* a single V adatom on monolayer 1T-ZrS2: r²SCAN+rVV10 (remark: this method missed its lab check on metal adatoms; may depend on the cell and k-mesh) energy change on adsorbing an isolated atom on the surface (negative if bound) -3.838 eV
* isolated Ti adatom on strained Pt(111) (in-plane ε$_{xx}$ = ε$_{yy}$ = −3%): PBEsol (remark: the same calculation in r2SCAN+rVV10 missed its lab check on metal adatoms) energy change on adsorbing an isolated atom on the surface (negative if bound) -7.201 eV